HfF4(100) with one added HfF4 unit, reaction Hf* + 4 F* + 4 SiH4(g) → HfH4(g) + 4 SiH3F(g) at the added Hf atom (originally bonded to 6 F), 1.52 nm² cell by rev-vdW-DF2//r2SCAN+rVV10 (remark: r2SCAN+rVV10 missed its lab check on which materials etch) → overall energy of reaction per atom etched 6.40 eV